Computed values

| Crystal | Space group | Method | Result |
|---|---|---|---|
| NaOH·2H2O | Pmm2, no. 25 | r²SCAN+rVV10 | calculated direct gap E_g^dir 5.03 eV |
| Pd2NbLi | Fm-3m, no. 225 | DFT-r2SCAN | E_form -0.23 eV/atom |